silver iridium oxide (Ag2Ir2O5) [Cmc21] was studied in r2SCAN, where its atomic volume equals 12.0 Å^3/atom.
Within r2SCAN+rVV10, Nb2MoTe4 [P21/m] is found to have an atomic volume of 25.9 Å^3/atom.
Within r2SCAN, Li3Te2 [P-3m1] is found to have an atomic volume of 26.0 Å^3/atom.
Within r2SCAN+U, Mg2Pd3Ti2O12 [C2/m] is found to have an atomic volume of 11.9 Å^3/atom.
LuPd2 intermetallic [Fd-3m] was studied in r2SCAN, where its atomic volume equals 18.0 Å^3/atom.
yttrium germanide (Y7Ge) [C2/m] was studied in r2SCAN, where its atomic volume equals 31.2 Å^3/atom.
Within r2SCAN+U+rVV10, nickel zirconium ruthenium chloride (Ni2ZrRuCl12) [P2/c] is found to have an atomic volume of 23.3 Å^3/atom.
Within HSE06, copper palladium oxide (Cu4PdO5) [Cccm] is found to have an atomic volume of 11.1 Å^3/atom.